DFT results

Task: estimate the r2SCAN result for TiTaWSb (space group No. 47).
Answer: shear modulus 96 GPa and Young's modulus 248 GPa